{"formula": "2H-MoS2 (P63/mmc) with As on 1.56% of the S sites (5.8×10²⁰ cm⁻³)", "case": "bulk layered crystal, periodic array of neutral dopants, at the undoped r2SCAN+rVV10 lattice", "xc": "r2SCAN on r2SCAN+rVV10 geometries", "remark": "not checked against measurements", "change from spin-orbit coupling in the Fermi level's depth in the band (undoped host with as many holes in rigid bands) [eV]": 0.000}
{"formula": "aqueous equilibrium [Ce(H2O)9]⁴⁺ + C6H5O7³⁻ ⇌ [Ce(C6H5O7)(H2O)5]⁺ + 4 H2O", "case": "ligand, in any protonation state: citrate", "xc": "r2SCAN-D4/SMD//B3LYP-D4 with no outer waters", "remark": "the same calculation in ωB97M-V/SMD missed its lab check; the method's mean absolute error on like measurements is 10.1 log units", "log10 of the binding constant at 25 °C": 44.8}
{"formula": "one Ru adatom on the Pt(111) surface biaxially compressed by 3%", "xc": "RPBE", "remark": "not checked against measurements", "hopping diffusion barrier in the easiest direction [eV]": 0.154}
{"formula": "reaction Ti(N(CH3)2)2Cl2* → Ti(N(CH3)2)2Cl* + Cl* on Si-terminated C54-TiSi2(111) precovered with 13.9 H per nm²", "case": "surface cell area 1.36 nm²", "xc": "harmonic transition-state theory on optB88-vdW//rev-vdW-DF2", "remark": "the same calculation in rev-vdW-DF2 missed its lab check on clean surfaces' barriers; the surface itself rearranges; may include a further rebuilding of the surface; any barrier to entering the layer is left out; may be too fast, as any rise to the separated fragments isn't counted", "log10 of the reaction probability per collision from the gas (300 °C, if the layer doesn't block it)": -7.5}